1. MgCd2ZnS4 (space group P-42m): HSE06 (remark: doubtful: it includes the strain energy of another functional's geometry) excess enthalpy over a mechanical mixture of P4̄3m Mg₃ZnS₄ and P4̄3m Cd₃ZnS₄ 0.483 meV atom⁻¹